LaAgOSe (I41md), at 2 GPa; PBEsol; atomic volume: 19.1 Å^3/atom
Mn1 S5 Zn4 (P3m1, #156), P3m1 chemical order, 20% hetero-pairs; SevenNet-0 (machine-learned potential); formation energy from the elements: -0.76 eV per atom
Mn (Fm-3m, #225); SCAN; electronic density of states near the Fermi level (within about 0.2 eV): 1.260 states/eV per atom; mean Fermi speed: 4.352 10⁵ m/s
H2 Nb1 Sc1 (Pmmm, #47), uniaxially strained by +2.4% along [100], zero transverse strain; PBEsol; electronic density of states near the Fermi level (within about 0.2 eV): 0.482 states/eV per atom; E(ε) − E(0): 4.889 meV per atom; applied uniaxial stress (σ > 0 for tension): 5.420 GPa
Al2 Ga2 O8 Si1 (C2/m, #12), +0.8% uniaxial deformation along [100]; LDA; effective mass of electrons: 0.38 mₑ
S3 Se2 Zn5 (R3m, #160), -1% uniaxial deformation along [1-100]; Stillinger-Weber (force field); E(ε) − E(0): 0.545 meV per atom; applied uniaxial stress (σ > 0 for tension): -0.828 GPa
Al5 Cu1 Ru4 (P-6m2, #187); PBE (remark: doubtful: it includes the strain energy of another functional's geometry); formation energy from the elements: -0.38 eV per atom
YLuAl2O6 (P-3m1); r2SCAN; lowest zone-center optical phonon frequency (negative if imaginary): 107.7 cm⁻¹